HfSiC₂ (P4̄m2) by r2SCAN -> lattice constant a 3.299 Å, lattice constant c 4.800 Å
MgScCo₄B₄ (P4/mmm), neutral Mg vacancy, supercell of 40 atoms by HSE06 -> density of states within about 0.4 eV of the Fermi level 0.234 states/eV per atom
V₆CrRu (P4/mmm) by r2SCAN -> reflectance at 589 nm 61.80 %
W₂GeSi₃ (P2₁/m) by v2-sregTM -> density of states within about 0.4 eV of the Fermi level 0.148 states/eV per atom